| crystal | space group | experiment | method | result |
|---|---|---|---|---|
| ordered In0.5Ga0.5Sb0.25As0.75 | R3m | - | PBE | theoretical density 5.239 g/cm3; average nearest-neighbor distance ⟨dNN⟩ 2.595 Å; unit cell dimension a 4.300 Å; lattice parameter c 42.50 Å; average Sb-site bond length (4 nearest neighbors) 2.747 Å |
| Al3NPAs | Cm | - | PBEsol | theoretical density 3.216 g/cm3; average nearest-neighbor distance ⟨dNN⟩ 2.112 Å; unit cell dimension a 18.99 Å; lattice parameter b 3.620 Å; lattice parameter c 6.381 Å; β (conventional cell) 109.0 degrees |
| ordered ZnSe0.4Te0.6 | R3m | - | PBEsol | theoretical density 5.605 g/cm3; average nearest-neighbor distance ⟨dNN⟩ 2.515 Å; unit cell dimension a 4.176 Å; lattice parameter c 51.07 Å; average Zn-site bond length (4 nearest neighbors) 2.557 Å |
| B1 SiC | - | SiC (4-layer polytype, P63mc): density 3.19 g/cm³ (ceramic, sintered, mixed 4H/6H, powder with 0.22 wt% O) | LDA | theoretical density 4.147 g/cm3; average nearest-neighbor distance ⟨dNN⟩ 2.002 Å; unit cell dimension a 4.005 Å; shortest Si–X distance (X any atom) 2.002 Å |